First-principles data

AlSnTaO6 (P42nm)
functional: a learned potential, harmonic, on a structure that the potential relaxed and DFT didn't
frequency of the softest zone-centre optic mode with a machine-learning interatomic potential (negative when imaginary): 80 cm-1
highest Γ-point phonon frequency without LO-TO splitting (machine-learning potential): 863 cm-1
lowest phonon frequency at cell-doubling wavevectors from a machine-learning potential (negative if imaginary): 61 cm-1
most negative phonon frequency (MLIP, 0 if no imaginary modes): 0 cm-1
phonon ω<sub>max</sub> (MLIP): 866 cm-1
mean phonon frequency ⟨ω⟩ (MLIP): 417 cm-1